{"formula": "hexagonal strontium indium phosphide (SrIn2P2)", "sg": "#194", "case": "neutral In vacancy defect", "xc": "r2SCAN+rVV10", "change of the net moment by a vacancy [μB]": 0.00}
{"formula": "YSc2N3", "sg": "C2/m", "case": "neutral N vacancy", "xc": "r2SCAN", "change of the net moment by a vacancy [μB]": 0.00}
{"formula": "tetragonal intermetallic CuAu8", "sg": "#139", "case": "neutral Cu vacancy defect", "xc": "r2SCAN", "change of the net moment by a vacancy [μB]": 0.00}
{"formula": "orthorhombic BeKPO4", "sg": "#33", "case": "neutral O vacancy defect", "xc": "r2SCAN", "change of the net moment by a vacancy [μB]": 0.00}
{"formula": "ZnIn2SnO6", "sg": "R3", "case": "neutral Zn vacancy", "xc": "r2SCAN", "change of the net moment by a vacancy [μB]": 2}
{"formula": "tetragonal CrScSr2AsO3", "sg": "#129", "case": "neutral O vacancy defect", "xc": "r2SCAN", "change of the net moment by a vacancy [μB]": 0.11}
{"formula": "orthorhombic sodium tantalum nitride (NaTa3N5)", "sg": "#63", "case": "neutral N vacancy defect", "xc": "r2SCAN", "change of the net moment by a vacancy [μB]": 0.00}
{"formula": "SrCa4O5", "sg": "C2/m", "case": "neutral O vacancy", "xc": "r2SCAN", "change of the net moment by a vacancy [μB]": 0.00}
{"formula": "tetragonal ordered Mg0.25Zn0.75Se", "sg": "#121", "case": "neutral Zn vacancy defect", "xc": "r2SCAN", "change of the net moment by a vacancy [μB]": 1.93}
{"formula": "defect chalcopyrite Ga2ZnS4", "case": "neutral S vacancy defect", "xc": "r2SCAN", "change of the net moment by a vacancy [μB]": 0.00}
{"formula": "orthorhombic yttrium indium nitride (Y2InN)", "sg": "#63", "case": "neutral N vacancy defect", "xc": "r2SCAN", "change of the net moment by a vacancy [μB]": 0.43}
{"formula": "TiMnPt2", "sg": "P4/mmm", "case": "neutral Mn vacancy", "xc": "r2SCAN", "change of the net moment by a vacancy [μB]": -3.16}